Computed values

Task: estimate the r2SCAN+rVV10 result for I-42d MgSiAs2(100) on I-42d CuInSe2(103).
Answer: ideal work of separation 0.984 J m⁻², shortest film–substrate distance 2.30 angstrom and interface dipole barrier 0.0294 eV

Q: What does r2SCAN+rVV10 give for cubic FeNi3(100) deposited on fcc Au(111), fit 2?
A: The ideal work of separation is 3.43 J m⁻², the shortest film–substrate distance is 2.59 angstrom and the ΔΦ (film relative to the substrate) is -0.441 eV.

Task: estimate the r2SCAN+rVV10 result for fcc Pt(111) deposited on cubic Rb2Te(111), fit 2 (remark: this method failed a lab check: work of separation).
Answer: ideal work of separation 1.16 J m⁻²

Q: What does r2SCAN+rVV10 give for cubic Na2S(111) deposited on loellingite FeAs2(010)?
A: The ideal work of separation is 0.302 J m⁻², the shortest film–substrate distance is 2.85 angstrom and the interface dipole barrier is -1.28 eV.